Calculations on Ta3N (space group R-3c, #167) with r2SCAN meta-GGA yield a formation energy of -0.7 eV per atom. In the lab, PbO (litharge, P4/nmm) shows a formation enthalpy of -219 kJ/mol (298 K). With r2SCAN meta-GGA, we obtain for PbO (space group Ibam) a formation energy of -1.2 eV per atom.